3C-silicon carbide, Mg_Si center by DFT-HSE06 => full width at half maximum of the emission band at 300 K for electron capture at charge -1 0.44 eV
La-doped rutile TiO2 with 2 La replacing Ti and 1 O vacancy per 8 formula units, lowest-energy config. found, (110) film strained to match SnO2, s.g. P1, ideal rutile axes a ≤ b, monodomain, 0 K, const. strain by r²SCAN+rVV10 with PBEsol's Born charges and ε∞ (remark: this method missed its lab check; the rutile cell is probably only metastable; the rutile cell is partly reconstructed; functionals disagree on how polar it is; for one orientation of the dopants; r2SCAN+rVV10 missed a lab check of how strain shifts anatase's soft mode; undoped rutile TiO2 comes out much too soft) => out-of-plane polarization change ΔP⊥ under a field of 1 MV/cm applied in the softer sense 1.33 μC/cm², out-of-plane energy storage density at 1 MV/cm (softer polarity) 0.67 J/cm³
amorphous In-Zn oxide (In:Zn = 1:3), O atom (bonded to 1 In and 3 Zn at 1.98 to 2.14 Å), defect-free, quenched sample 4 by LAK on r²SCAN geometries (remark: such values missed their lab check; a learned potential made the glass) => oxygen-17 quadrupolar coupling C_Q -2.28 MHz
w-aluminum nitride, Ta_Al center, neutral defect with 2 unpaired electrons, concentration 1 × 10²⁰ cm⁻³ by PBEsol (partly with r²SCAN force constants) + T-matrix and Boltzmann transport (remark: the same calculation in r2SCAN missed its lab check; leaves out scattering by the defect's spin or reorientation) => 300 K lattice thermal conductivity k⊥c 93.1 W m-1 K-1, κL ∥ c at 300 K 97.8 W m-1 K-1